DFT results

Compound  Symmetry  Method  E_form [eV atom⁻¹]
monoclinic MnCrB7C  Pm  MACE-MPA-0 (machine-learned potential)  -0.2